{"formula": "bare Rh(111) surface", "case": "ordered monolayer of the carboxylic acid C7H6O2 (R-COOH → RCOO* + ½ H2, R = phenyl), 4.02 molecules per nm², 2 per cell", "xc": "rev-vdW-DF2", "remark": "this kind of calculation missed its lab check", "SAM thickness (uncoated surface's top atom to molecules' top atom, H atoms excluded) [Å]": 6.9}
{"formula": "bare Ir(111) surface", "case": "ordered monolayer of the thiol C11H24S (R-SH → RS* + ½ H2, R = undecyl), 5.24 molecules per nm², 1 per cell", "xc": "rev-vdW-DF2", "remark": "this kind of calculation missed its lab check", "SAM thickness (uncoated surface's top atom to molecules' top atom, H atoms excluded) [Å]": 16.0}